We ran r²SCAN on interstitial Zn in In3AlN4 [Cm] and found that its volume change on inserting one Zn atom is 18.7 Å3 and its change in total magnetization of the cell upon insertion of one Zn atom is 0.00 μB.

We ran r²SCAN on a Zn interstitial in WTa [Fd-3m, no. 227] and found that its volume change on inserting one Zn atom is 22.4 Å3 and its change in total magnetization of the cell upon insertion of one Zn atom is 0.00 μB.